Within rev-vdW-DF2, HCOOH adsorbed on Ru(0001) precovered with 1.3 cod per nm² (1.59 nm² cell, cod: 1,5-cyclooctadiene) is found to have a net atoms-in-molecules (AIM) charge of the adsorbate of -0.13 e, a ΔWF on adsorption of -0.22 eV and a top harmonic vibrational frequency of the adsorbed species of 2979 cm^-1.